First-principles data

Within r²SCAN, Zr₂CuGa₃ in Cm (remark: −2.05 eV and −2.07 eV on other faces) is found to have an Ead of F using r²SCAN of -2.268 eV.
the PtGeTe (100) surface in P2₁3 was studied in the study of adsorption in HSE06+D4 (starting from r2SCAN+rVV10's structures), where its ΔE_H* (HSE06+D4) equals -0.27 eV.
Within r2SCAN+rVV10, Na₃Sr₄Al₅ in P6₃/mmc is found to have a ΔEf of -0.13 eV atom⁻¹.
Within PBEsol, at the ground state's structure, Sr₃(BO₃)P in P6₃/mmc is found to have an estimated energy separation from the Ce³⁺ 5d state to the conduction band minimum of 0.44 eV.
Ag₁₆Hg₈MoSi₇O₃₂ in P2 was studied in r²SCAN, where its net spin moment equals 0.00 Bohr magnetons per atom.
Within r²SCAN, Mn₂FeAl₃ in C2/m is found to have a largest local moment of 3.19 μB, a saturation magnetization of 0.00 T, a magnitude of the spin polarisation P at the Fermi energy of 0.00 % and a FM stabilisation energy against the most favourable competing order of -32 meV per magnetic atom.
orthorhombic LaYO₃ was studied in an optimally tuned hybrid (PBE-based), where its optimally tuned αSR equals 24.7 % and its mean-square spread of the Wannier orbital chosen for optimal tuning equals 1.29 Å².
the RuGa₂ (111) surface in Fm-3m was studied in r2SCAN+rVV10, where its surface energy γ equals 1.38 J m-2.
Within r²SCAN, LaPt3Se4 in Pm-3n is found to have an atomic volume of 21.9 Å3/atom.
Within HSE06, anti-K2NiF4-type Ba₄Bi₂O is found to have a calculated min. direct gap of 1.08 eV, a bandgap calculated with spin–orbit coupling (SOC) of 0.50 eV, a calculated density of 6.24 g/cm³ and a decomposition energy ΔEd (compound minus competing phases) of 6 meV per atom.
Within r2SCANh, Cu16Zn8Sn7GeS32 in Cm is found to have a calculated energy band gap of 1.20 eV.
Within r²SCAN, Ag8Ir(BC4N4)7(CN)4 in P1 is found to have an atomic volume of 17.8 Å3/atom.
the Bi₂OTe₂ (001) surface in P4/nmm was studied in band alignment in G0W0 (on r2SCAN's bands) (remark: the crystal distorts in a learned potential), where its E_vac − E_VBM at the G0W0 level equals 5.71 eV, its G0W0 electron affinity equals 4.86 eV, its conduction-band margin for H₂ generation at pH 7 from one-shot GW equals -0.84 eV, its G0W0 driving force for oxygen evolution at pH 7 equals 0.46 eV and its lower of the G0W0 driving forces for HER and OER on the most stable facet at pH 7 equals -0.84 eV.
LaAg₂Bi₂ in Cmcm (compare: mixture) was studied in PBEsol against the same mixture relaxed again, where its formation energy with respect to competing phases (PBEsol) equals 24 meV per atom.
Within r²SCAN, the AgCdAsO₄ (010) surface in Fdd2 is found to have a cation-site H₂O adsorption energy of -0.54 eV, a cation-site NH₃ adsorption energy of -0.89 eV and an adsorption energy difference (H₂O minus NH₃) at a metal or metalloid cation site of 0.35 eV.
Within r²SCAN, TbInGe₂O₇ in C2 (remark: 4f moments left out) is found to have a net spin moment of 0.00 Bohr magnetons per atom.
CdBi₂ in Pnnm was studied in r2SCAN+rVV10, where its net spin moment equals 0.00 Bohr magnetons per atom.
ZnSbO₂Cl in P2₁/c was studied in r2SCAN+rVV10, where its K0 equals 25 GPa.
CaCuIn₃ in Pnma was studied in r2SCAN+rVV10, where its K0 equals 60 GPa.
Within r²SCAN, the Ni₅O₈ (01-15) surface in R-3m is found to have an energy of adsorption of COOH (r²SCAN meta-GGA) of -3.20 eV, an energy of adsorption of HCOO (r²SCAN meta-GGA) of -1.47 eV and a r²SCAN relative adsorption energy ΔΔE_ads(COOH − HCOO) of -1.732 eV.
Sc₃NiSi₃ in C2/m was studied in PBEsol, where its rigidity modulus equals 76 GPa and its modulus of elasticity in tension equals 188 GPa.
CsTaWO₆ in Imma was studied in r2SCAN+rVV10, where its atomic volume equals 15.5 Å3/atom.
Within r²SCAN, the ScFe₂BC (112) surface in Cmcm is found to have a work function Φ of 4.12 eV.
Na₂ZnP₂O₇ in P2₁/c was studied in r²SCAN, where its ΔEf equals -2.31 eV atom⁻¹.